Crystal; Space group; Theory; Formation energy referenced to the P2/m phases of Ba₂CaSnTe₄ and Ba₂CaGeTe₄ [meV atom⁻¹]
SnCa₂Ba₄GeTe₈; C2/m; HSE06; 2.406